First-principles data

the gas-phase ion-pair formation e⁻ + GeH3(tBu) → GeH2(tBu)⁺ + H⁻ + e⁻ was studied in ωB97M-V//ωB97X-D3(BJ) (remark: not checked against measurements), where its thermodynamic threshold energy at 0 K equals 9.74 eV. Within r²SCAN-D4//ωB97X-D3(BJ), the gas-phase dissociative ionization e⁻ + NbOCl3 → NbOCl2 + Cl⁺ + 2 e⁻ (remark: not checked against measurements) is found to have a thermodynamic threshold energy at 0 K of 17.64 eV. Within r²SCAN-D4//ωB97X-D3(BJ), the gas-phase electron-impact dissociative ionization e + TaCl₅(OH₂) → TaCl₅⁺ + H₂O + 2e (remark: not checked against measurements) is found to have a thermodynamic threshold energy at 0 K of 10.79 eV. the gas-phase ion-pair formation e⁻ + TiCp2 → TiCp⁺ + Cp⁻ + e⁻ was studied in B2GP-PLYP-D3(BJ)//ωB97X-D3(BJ) (remark: not checked against measurements), where its thermodynamic threshold energy at 0 K equals 8.58 eV. Within ωB97M-V//ωB97X-D3(BJ), fragmentation of a free WCl molecule into the W⁻ anion and atomic chlorine upon electron capture (remark: not checked against measurements) is found to have a thermodynamic threshold energy at 0 K of 3.22 eV. Within r²SCAN-D4//ωB97X-D3(BJ), the gas-phase ion-pair formation e⁻ + Co(SiCl3)(CO)2 → Co(CO)2⁺ + SiCl3⁻ + e⁻ (remark: not checked against measurements; a ground state's spin is unsure) is found to have a thermodynamic threshold energy at 0 K of 6.72 eV. the gas-phase dissociative electron attachment e⁻ + AsMe2(NCO) → AsMe(NCO)⁻ + CH3 was studied in CCSD(T)//ωB97X-D3(BJ) (remark: not checked against measurements), where its thermodynamic threshold energy at 0 K equals 1.30 eV. Within ωB97M-V//ωB97X-D3(BJ), the gas-phase dissociative electron attachment e⁻ + BMe2(NCO) → BMe(NCO)⁻ + CH3 (remark: not checked against measurements) is found to have a thermodynamic threshold energy at 0 K of 3.83 eV. the gas-phase ion-pair formation e⁻ + WPhF5 → WPhF4⁺ + F⁻ + e⁻ was studied in ωB97M-V//ωB97X-D3(BJ) (remark: not checked against measurements), where its thermodynamic threshold energy at 0 K equals 8.66 eV. the gas-phase dissociative ionization e⁻ + GeH3(OH) → GeH3⁺ + OH + 2 e⁻ was studied in r²SCAN-D4//ωB97X-D3(BJ) (remark: not checked against measurements), where its thermodynamic threshold energy at 0 K equals 12.22 eV. ion-pair production in the gas phase (e + RuF(CO)₃ → Ru(CO)₃⁺ + F⁻ + e) was studied in B2GP-PLYP-D3(BJ)//ωB97X-D3(BJ) (remark: not checked against measurements), where its thermodynamic threshold energy at 0 K equals 8.37 eV. Within r²SCAN-D4//ωB97X-D3(BJ), the gas-phase dissociative ionization e⁻ + BBr3(py) → BBr3 + pyridine⁺ + 2 e⁻ (py: pyridine) (remark: not checked against measurements) is found to have a thermodynamic threshold energy at 0 K of 10.01 eV. Within B2GP-PLYP-D3(BJ)//ωB97X-D3(BJ), the gas-phase dissociative electron attachment e⁻ + SnHI2 → SnHI⁻ + I (remark: not checked against measurements) is found to have a thermodynamic threshold energy at 0 K of -0.15 eV. the gas-phase ion-pair formation e⁻ + AsH2(OtBu) → AsH2⁻ + OtBu⁺ (rearranged) + e⁻ was studied in ωB97M-V//ωB97X-D3(BJ) (remark: not checked against measurements), where its thermodynamic threshold energy at 0 K equals 7.41 eV. the gas-phase dissociative ionization e⁻ + B(OiPr)3 → B(OiPr)2⁺ + OiPr + 2 e⁻ was studied in PBE0-D3(BJ)//ωB97X-D3(BJ) (remark: not checked against measurements), where its thermodynamic threshold energy at 0 K equals 11.15 eV. Within B2GP-PLYP-D3(BJ)//ωB97X-D3(BJ), the gas-phase dissociative ionization e⁻ + HfCpF3 → HfCpF2 + F⁺ + 2 e⁻ (remark: not checked against measurements) is found to have a thermodynamic threshold energy at 0 K of 24.11 eV. Within ωB97M-V//ωB97X-D3(BJ), the gas-phase dissociative ionization e⁻ + SiMe3(NEtMe) → SiMe2(NEtMe) + CH3⁺ + 2 e⁻ (remark: not checked against measurements) is found to have a thermodynamic threshold energy at 0 K of 13.67 eV. the electron-induced loss of a singly charged fluorine cation from gas-phase PF₂Cl leaving neutral PFCl and 2 free electrons was studied in CCSD(T)//ωB97X-D3(BJ) (remark: not checked against measurements), where its thermodynamic threshold energy at 0 K equals 22.64 eV. Within r²SCAN-D4//ωB97X-D3(BJ), the gas-phase DEA reaction SnH₃F + e⁻ → SnH₂F + H⁻ (remark: not checked against measurements) is found to have a thermodynamic threshold energy at 0 K of 2.37 eV. Within r²SCAN-D4//ωB97X-D3(BJ), the gas-phase dissociative electron attachment e⁻ + SiF(OEt) → SiF + OEt⁻ (remark: not checked against measurements) is found to have a thermodynamic threshold energy at 0 K of 3.22 eV. Within B2GP-PLYP-D3(BJ)//ωB97X-D3(BJ), the gas-phase dissociative ionization e⁻ + RuCp2 → RuCp + Cp⁺ + 2 e⁻ (remark: not checked against measurements) is found to have a thermodynamic threshold energy at 0 K of 14.48 eV. Within r²SCAN-D4//ωB97X-D3(BJ), the gas-phase ion-pair formation e⁻ + MoO2(acac)2 → MoO(acac)2⁺ + O⁻ + e⁻ (acac: acetylacetonato) (remark: not checked against measurements) is found to have a thermodynamic threshold energy at 0 K of 9.56 eV. the gas-phase dissociative electron attachment e⁻ + Ir(MeCp)(CO) → Ir(CO)⁻ + MeCp was studied in B2GP-PLYP-D3(BJ)//ωB97X-D3(BJ) (remark: not checked against measurements; a ground state's spin is unsure), where its thermodynamic threshold energy at 0 K equals 1.79 eV. SnCl₂⁻ formation through loss of neutral AsH₃ in DEA to gaseous SnCl₂(AsH₃) was studied in r²SCAN-D4//ωB97X-D3(BJ) (remark: not checked against measurements), where its thermodynamic threshold energy at 0 K equals -1.30 eV.